Simulation summary

| Crystal | System | Theory | Remark | Result |
|---|---|---|---|---|
| low-density a-InGaZnO4 model with ρ = 5.24 g·cm⁻³ | hydroxyl's O at interstitial H (charge -1; with two electrons trapped on metals) | r2SCAN ΔSCF | a learned potential made the glass; without the cell's charged background, about 0.2 eV higher per unit of positive charge; some sites may ionize in a larger cell; some sites aren't minima in HSE06; most sites include a lasting rearrangement of the glass; most sites are probably less stable than at charge +1 | core-level O 1s binding-energy shift (relative to its element's mean in the defect-free film, mean over 34 sites) 1.03 eV; core-level O 1s binding-energy shift (relative to its element's mean in the defect-free film, lowest of 34 sites) 0.05 eV; core-level O 1s binding-energy shift (relative to its element's mean in the defect-free film, highest of 34 sites) 1.74 eV |
| hydroxylated bixbyite In2O3(111) surface with 3.4 bridging OH groups per nm² | O atom (in C2H6InO3; bonded to H and O; donating an H bond to O) of the adsorbed product of the step O-InMe2* + O3 → O-InMe(CH2-OOOH)* (earlier: InMe3 binds at O-H and loses Me as CH4), coverage 0.56 per nm² | HSE06 ΔSCF on r2SCAN+rVV10 geometries | not checked against measurements; the product may have lower forms; less sure, as electrons probably drifted into a level that the hole pulls down | core-level O 1s binding-energy shift (relative to O bonded to O in gaseous O3) -3.88 eV |
| rock salt MgO | Os_Mg, charge 0, atom: O with 5 Mg at 2.05 to 2.10 Å and 1 Os at 2.18 Å, 2.2 Å from the defect | PBEsol ΔSCF on r2SCAN geometries | such values missed their lab check | core-level O 1s binding-energy shift (relative to the perfect crystal) 0.22 eV |
| amorphous InZnO_x (In/Zn = 1/2) | O atom (neighbours In at 2.10 Å (which has 5 O), In at 2.16 Å (5 O), In at 2.20 Å (5 O), In at 2.62 Å (6 O); 2.66 Å from the defect) at an O vacancy holding one H (charge +1; as H on metal; the missing O was bonded to 2 In and 2 Zn; nearest metals Zn at 2.0 Å, In at 2.1 Å, Zn at 2.1 Å, In at 2.5 Å and Zn at 2.9 Å) | r2SCAN ΔSCF | not checked against measurements; a learned potential made the glass; without the cell's charged background, about 0.2 eV higher per unit of positive charge | core-level O 1s binding-energy shift (relative to its element's mean in the defect-free film) -0.06 eV |
| monoclinic HfO2(010) sandwiched between W(110) electrodes with 5.6 additional O atoms/nm² | O atom (bonded to 1 W at 1.99 Å and 2 Hf at 2.09 to 2.14 Å; 2.2 Å from the defect's centre; 2.1 Å into the monoclinic HfO2(010) from the electrode's outer plane) at an O vacancy (1.8 Å into the monoclinic HfO2(010) from the electrode's outer plane) in a stack | PBEsol ΔSCF on r2SCAN geometries | atoms' shifts narrowly missed their lab check; one small model of the interface; the shift's zero is unsure by a few tenths of an eV | core-level O 1s binding-energy shift (relative to the mean line 3 to 5.5 Å from the metal in the monoclinic HfO2(010) without the defect) -0.58 eV; initial-state part of the O 1s shift (relative to the mean line 3 to 5.5 Å from the metal in the monoclinic HfO2(010) without the defect) 0.03 eV; final-state (screening) part of the O 1s shift (relative to the mean line 3 to 5.5 Å from the metal in the monoclinic HfO2(010) without the defect) -0.61 eV |
| amorphous Ga-Zn oxide (Ga:Zn = 5:1) | O atom (neighbours Ga at 1.88 Å (which has 4 O), Ga at 1.90 Å (3 O), Zn at 2.03 Å (4 O), Ga at 2.21 Å (5 O); 2.71 Å from the defect) at interstitial H (charge -1; as H on metal; nearest metals Ga at 1.5 Å, Ga at 2.7 Å, Ga at 2.8 Å, Ga at 3.2 Å and Zn at 3.4 Å) | HSE06 ΔSCF on r2SCAN geometries | not checked against measurements; a learned potential made the glass; usually not the lowest form at this charge; without the cell's charged background, about 0.2 eV higher per unit of positive charge | core-level O 1s binding-energy shift (relative to its element's mean in the defect-free film) 0.56 eV |
| amorphous Ga-Zn oxide (Ga:Zn = 1:1) | O atom (of a hydroxyl; neighbours Ga at 1.90 Å (which has 5 O), Zn at 2.02 Å (4 O); H at 0.973 Å; 0.97 Å from the defect) at interstitial H (charge +1; as a hydroxyl; nearest metals Ga at 2.4 Å, Ga at 2.4 Å, Zn at 2.5 Å, Zn at 2.6 Å and Zn at 2.9 Å) | LAK ΔSCF on r2SCAN geometries | a learned potential made the glass; without the cell's charged background, about 0.2 eV higher per unit of positive charge | core-level O 1s binding-energy shift (relative to its element's mean in the defect-free film) 1.15 eV |
| pristine hexagonal La2O3(0001) | surface O atom (bonded to 4 La; 1.0 Å below the adsorbate-free surface's top heavy atom) beside reacted SiH2Cl2 (split into ClH2Si (on La and O) and Cl (on La)), coverage 0.83 per nm² | HSE06 ΔSCF on r2SCAN+rVV10 geometries | its lab check passed, but had no case like this; the substrate's O line converged slowly; other products may be lower; a little less sure, as it converged slowly | core-level O 1s binding-energy shift (relative to the substrate's own line) -0.16 eV |
| all-amorphous Al2O3-on-InGa3Zn2O8 stack | O atom (bonded to 4 Al at 1.89 to 2.13 Å; 2.6 Å from the defect's centre; 1.9 Å into the amorphous Al2O3 from the interface) at an O vacancy (charge 0; 1.9 Å into the amorphous Al2O3 from the interface) in a stack | PBEsol ΔSCF on HSE06 geometries | atoms' shifts narrowly missed their lab check; one small model of the interface | core-level O 1s binding-energy shift (relative to the mean line inside the amorphous Al2O3 without the defect) 0.45 eV; initial-state part of the O 1s shift (relative to the mean line inside the amorphous Al2O3 without the defect) 0.95 eV; final-state (screening) part of the O 1s shift (relative to the mean line inside the amorphous Al2O3 without the defect) -0.50 eV |
| monoclinic HfO2 | Sr_Hf–Sn_Hf, charge -2, atom: O with 1 Sn at 1.95 Å, 1 Hf at 2.03 Å and 1 Sr at 2.30 Å, 2.0 Å from the defect | r2SCAN ΔSCF | such values missed their lab check | core-level O 1s binding-energy shift (relative to the same site in the perfect crystal) -0.83 eV; core-level O 1s binding-energy shift (relative to the mean over O's sites in the perfect crystal) -1.08 eV; initial-state part of the O 1s shift (relative to the same site in the perfect crystal) -0.85 eV; final-state (screening) part of the O 1s shift (relative to the same site in the perfect crystal) 0.02 eV |
| a-In–Ga–Zn–O with cation ratio In:Ga:Zn = 5:1:6 | O atom (neighbours Ga at 1.88 Å (which has 4 O), Ga at 1.88 Å (4 O), In at 2.37 Å (5 O), In at 2.48 Å (6 O); 2.46 Å from the defect) at interstitial H (charge -1; as H on metal; nearest metals In at 1.8 Å, Ga at 2.2 Å, Zn at 2.6 Å, Zn at 2.7 Å and Ga at 2.9 Å) | HSE06 ΔSCF on r2SCAN geometries | not checked against measurements; a learned potential made the glass; usually not the lowest form at this charge; without the cell's charged background, about 0.2 eV higher per unit of positive charge | core-level O 1s binding-energy shift (relative to its element's mean in the defect-free film) 0.68 eV |
| amorphous In-Ga oxide (In:Ga = 1:5) | O atom (of a hydroxyl; neighbours Ga at 1.97 Å (which has 5 O), Ga at 2.09 Å (5 O), Ga at 2.25 Å (5 O); H at 0.964 Å; 0.96 Å from the defect) at interstitial H (charge -1; as a hydroxyl; nearest metals Ga at 2.6 Å, Ga at 2.6 Å, Ga at 2.8 Å, Ga at 2.8 Å and In at 3.0 Å) | r2SCAN ΔSCF | a learned potential made the glass; the structure isn't a minimum in HSE06; metals trap two of the electrons, and in HSE06 such forms are almost never as stable as charge +1; includes a lasting rearrangement of the glass; without the cell's charged background, about 0.2 eV higher per unit of positive charge | core-level O 1s binding-energy shift (relative to its element's mean in the defect-free film) 1.52 eV |
| all-amorphous Al2O3-on-InGaZnO4 stack | O atom (bonded to 1 W at 1.82 Å, 1 Ga at 1.94 Å and 1 In at 2.40 Å; bonded to the added W; 2.5 Å into the amorphous InGaZnO4 from the interface) at W on Ga's site with added F (charge +2; at the interface) in a stack | r2SCAN ΔSCF on HSE06 geometries | atoms' shifts narrowly missed their lab check; one small model of the interface; includes a wider rearrangement of the stack; atoms move off their sites | core-level O 1s binding-energy shift (relative to the mean line inside the amorphous InGaZnO4 without the defect) 1.86 eV |
| a-In–Ga–Zn–O with cation ratio In:Ga:Zn = 1:4:1 | O atom (of a hydroxyl; neighbours Ga at 1.91 Å (which has 5 O), In at 2.22 Å (5 O), Ga at 2.30 Å (5 O); H at 1.022 Å; 1.02 Å from the defect) at interstitial H (charge +1; as a hydroxyl; nearest metals Ga at 2.3 Å, In at 2.5 Å, In at 2.5 Å, Ga at 2.6 Å and Ga at 2.8 Å) | LAK ΔSCF on r2SCAN geometries | a learned potential made the glass; without the cell's charged background, about 0.2 eV higher per unit of positive charge | core-level O 1s binding-energy shift (relative to its element's mean in the defect-free film) 1.39 eV |
| amorphous Al2O3 on bixbyite In2O3(001) | O atom (bonded to 4 Al at 1.86 to 1.95 Å; 5.0 Å from the defect's centre; 5.2 Å into the amorphous Al2O3 from the interface) at an O vacancy (charge +2; 1.9 Å into the amorphous Al2O3 from the interface) in a stack | PBEsol ΔSCF on HSE06 geometries | atoms' shifts narrowly missed their lab check; one small model of the interface; includes a wider rearrangement of the stack; includes this model's interface dipole | core-level O 1s binding-energy shift (relative to the mean line inside the bixbyite In2O3 without the defect) 2.12 eV; initial-state part of the O 1s shift (relative to the mean line inside the bixbyite In2O3 without the defect) 0.72 eV; final-state (screening) part of the O 1s shift (relative to the mean line inside the bixbyite In2O3 without the defect) 1.40 eV |
| β-Ga2O3(-201) capped with amorphous Al2O3 | O atom (bonded to 3 Al at 1.75 to 1.89 Å; 4.4 Å from the defect's centre; 1.0 Å into the amorphous Al2O3 from the interface) at an O vacancy (charge +2; 1.0 Å into the amorphous Al2O3 from the interface) in a stack | HSE06 ΔSCF | atoms' shifts narrowly missed their lab check; one small model of the interface; the glass has partly ordered; includes this model's interface dipole | core-level O 1s binding-energy shift (relative to the mean line inside the β-Ga2O3 without the defect) 1.26 eV |
| Ru(0001) surface with a 1/4 ML p(2×2) oxygen adlayer in hcp hollow sites | O atom (bonded to H and Si, and to Ru of the surface; donating an H bond to O) of intact adsorbed SiMe3(OH), coverage 0.99 per nm² | RPBE ΔSCF on r2SCAN+rVV10 geometries | not checked against measurements | core-level O 1s binding-energy shift (relative to O bonded to H and Si in gaseous SiMe3(OH), after adding the adsorbate-free surface's work function) -0.70 eV |
| Al2O3 on Al0.25Ga0.75N(0001) | O atom (bonded to 2 Al at 1.84 to 1.87 Å and 1 Ga at 1.85 Å; 3.0 Å from the defect's centre; 0.8 Å into the amorphous Al2O3 from the interface at the Ga face (0001) of Al0.25Ga0.75N) at a Ga dangling bond (backed by three N) with added OH (charge 0; 0.3 Å into the amorphous Al2O3 from the interface at the Ga face (0001) of Al0.25Ga0.75N) in a stack | r2SCAN ΔSCF on HSE06 geometries | atoms' shifts narrowly missed their lab check; one small model of the interface; the glass has partly ordered | core-level O 1s binding-energy shift (relative to the same atom without the defect) -0.34 eV |
| amorphous GaZnO_x (Ga/Zn = 2/1) | O atom (neighbours Ga at 1.83 Å (which has 4 O), Zn at 1.89 Å (3 O), Zn at 2.06 Å (4 O); 3.32 Å from the defect) at an O vacancy (charge 0; the missing O was bonded to 2 Ga and 1 Zn; nearest metals Ga at 1.2 Å, Ga at 1.5 Å, Zn at 2.7 Å, Ga at 3.5 Å and Zn at 3.6 Å) | r2SCAN ΔSCF | not checked against measurements; a learned potential made the glass; includes a lasting rearrangement of the glass | core-level O 1s binding-energy shift (relative to its element's mean in the defect-free film) -0.51 eV |
| Si4O5N2 on Si(001) | O atom (bonded to 2 Si at 1.66 Å with an angle of 175°; 1.5 Å from the defect's centre; 2.6 Å into the amorphous Si4O5N2 from the interface) at an O vacancy with added F (charge -1; 2.1 Å into the amorphous Si4O5N2 from the interface) in a stack | HSE06 ΔSCF | atoms' shifts narrowly missed their lab check; one small model of the interface | core-level O 1s binding-energy shift (relative to the same atom without the defect) -0.44 eV |
| a-In–Ga–Zn–O with cation ratio In:Ga:Zn = 1:1:4 | O atom (of a hydroxyl; neighbours Zn at 2.07 Å (which has 5 O), In at 2.25 Å (4 O), In at 2.27 Å (6 O); H at 0.984 Å; 0.98 Å from the defect) at an O vacancy holding two H (charge +2; as one H on metal and a hydroxyl; the missing O was bonded to 2 In and 2 Zn; nearest metals In at 1.9 Å, Zn at 2.1 Å, Zn at 2.2 Å, Ga at 3.1 Å and In at 3.2 Å) | LAK ΔSCF on r2SCAN geometries | a learned potential made the glass; without the cell's charged background, about 0.2 eV higher per unit of positive charge | core-level O 1s binding-energy shift (relative to its element's mean in the defect-free film) 1.00 eV |
| α-cristobalite SiO2(101) with 4.9 Q³ silanols/nm² | O atom (in C3H9O4Si; bonded to C and Si; accepting an H bond from O) of the adsorbed product of the step O-SiHMe(OEt)* + O3 → O-SiMe(OEt)(OOOH)* (earlier: SiHMe(OEt)2 binds at O-H and loses OEt as EtOH), coverage 0.61 per nm² | HSE06 ΔSCF on r2SCAN+rVV10 geometries | not checked against measurements; the product may have lower forms | core-level O 1s binding-energy shift (relative to O bonded to C and Si in gaseous SiHMe(OEt)2) 0.65 eV |
| zircon-type HfSiO4 | Si_Hf–Al_Si, charge -1, atom: O with 1 Al at 1.74 Å and 2 Hf at 2.03 to 2.20 Å, 1.7 Å from the defect | r2SCAN ΔSCF | such values missed their lab check | core-level O 1s binding-energy shift (relative to the perfect crystal) -1.25 eV; initial-state part of the O 1s shift (relative to the perfect crystal) -1.08 eV; final-state (screening) part of the O 1s shift (relative to the perfect crystal) -0.17 eV |
| all-amorphous HfO2-on-InGa3Zn2O8 stack | O atom (bonded to 1 Sn at 1.92 Å, 1 Ga at 1.92 Å and 1 In at 2.07 Å; bonded to the added Sn; 2.3 Å into the amorphous InGa3Zn2O8 from the interface) at Sn on Ga's site with added H (charge +2; 2.3 Å into the amorphous InGa3Zn2O8 from the interface) in a stack | PBEsol ΔSCF on HSE06 geometries | atoms' shifts narrowly missed their lab check; one small model of the interface; includes a wider rearrangement of the stack; atoms move off their sites | core-level O 1s binding-energy shift (relative to the mean line inside the amorphous InGa3Zn2O8 without the defect) -0.07 eV; initial-state part of the O 1s shift (relative to the mean line inside the amorphous InGa3Zn2O8 without the defect) -0.13 eV; final-state (screening) part of the O 1s shift (relative to the mean line inside the amorphous InGa3Zn2O8 without the defect) 0.06 eV |
| amorphous In-Zn oxide (In:Zn = 1:1) | O atom (neighbours In at 2.06 Å (which has 5 O), In at 2.08 Å (5 O), In at 2.36 Å (6 O), In at 2.51 Å (6 O)), defect-free, quenched sample 5 | HSE06 ΔSCF on r2SCAN geometries | not checked against measurements; a learned potential made the glass | core-level O 1s binding-energy shift (relative to its element's mean in the defect-free film) -0.15 eV |
| o-Hf0.5Zr0.5O2(100) on a-SiO2 | O atom (bonded to 2 Si at 1.69 to 1.73 Å, 1 Zr at 2.47 Å and 1 Hf at 2.82 Å; 2.5 Å from the defect's centre; 0.3 Å into the amorphous SiO2 from the interface) at an O vacancy (charge +2; 0.4 Å into the orthorhombic Hf0.5Zr0.5O2 from the interface) in a stack | PBEsol ΔSCF on HSE06 geometries | atoms' shifts narrowly missed their lab check; one small model of the interface; the alloy is an ordered stand-in | core-level O 1s binding-energy shift (relative to the same atom without the defect) 0.28 eV; initial-state part of the O 1s shift (relative to the same atom without the defect) 0.32 eV; final-state (screening) part of the O 1s shift (relative to the same atom without the defect) -0.04 eV |
| clean NiSi(010) surface (indexed in Pnma with b as the shortest axis) | O atom (bonded to C and Si, and to Ni of the surface) of intact adsorbed Si(OEt)4, coverage 0.44 per nm² | PBEsol ΔSCF on r2SCAN+rVV10 geometries | not checked against measurements; the thin slab distorts; the surface is metastable, as it has a lower form | core-level O 1s binding-energy shift (relative to O bonded to C and Si in gaseous Si(OEt)4, after adding the adsorbate-free surface's work function) 0.47 eV |
| atomistic model 2 of SiO2 on the (001) surface of silicon | O atom (bonded to 2 Si at 1.60 to 1.63 Å with an angle of 137°; 2.6 Å from the defect's centre; 1.5 Å into the amorphous SiO2 from the interface) at interstitial H (charge +1; 0.3 Å into the Si from the interface) in a stack | r2SCAN ΔSCF on HSE06 geometries | atoms' shifts narrowly missed their lab check; one small model of the interface | core-level O 1s binding-energy shift (relative to the same atom without the defect) 0.88 eV |
| pristine aluminum (111) substrate | O atom (bonded to H and C, and to Al of the surface) of intact adsorbed HCOOH, coverage 0.91 per nm² | r2SCAN ΔSCF on r2SCAN+rVV10 geometries | not checked against measurements | core-level O 1s binding-energy shift (relative to O bonded to H and C in gaseous HCOOH, after adding the adsorbate-free surface's work function) -3.38 eV; initial-state part of the O 1s shift (relative to O bonded to H and C in gaseous HCOOH, after adding the adsorbate-free surface's work function) 0.13 eV; final-state (screening) part of the O 1s shift (relative to O bonded to H and C in gaseous HCOOH, after adding the adsorbate-free surface's work function) -3.51 eV |
| clean α-Al2O3(1-102) surface | O atom (bonded to H and C, and to Al of the surface) of intact adsorbed acetic acid, coverage 0.82 per nm² | HSE06 ΔSCF on r2SCAN+rVV10 geometries | not checked against measurements; at best metastable, as a reacted form is lower | core-level O 1s binding-energy shift (relative to O bonded to H and C in gaseous AcOH) -1.58 eV |
| zircon (ZrSiO4) | V_O–F_O, charge +1, atom: O with 1 Si at 1.65 Å and 2 Zr at 2.14 to 2.25 Å, 2.4 Å from the defect | r2SCAN ΔSCF | such values missed their lab check | core-level O 1s binding-energy shift (relative to the perfect crystal) 0.42 eV; initial-state part of the O 1s shift (relative to the perfect crystal) 0.51 eV; final-state (screening) part of the O 1s shift (relative to the perfect crystal) -0.09 eV |
| amorphous InZnO_x (In/Zn = 1/5) | O atom (neighbours Zn at 1.91 Å (which has 3 O), Zn at 2.07 Å (4 O), Zn at 2.14 Å (4 O), In at 2.14 Å (5 O); 2.35 Å from the defect) at an O vacancy (charge +2; the missing O was bonded to 1 In and 3 Zn; nearest metals Zn at 1.7 Å, Zn at 1.9 Å, Zn at 2.5 Å, In at 2.7 Å and Zn at 3.3 Å) | r2SCAN ΔSCF | not checked against measurements; a learned potential made the glass; includes a lasting rearrangement of the glass; without the cell's charged background, about 0.2 eV higher per unit of positive charge | core-level O 1s binding-energy shift (relative to its element's mean in the defect-free film) 0.76 eV |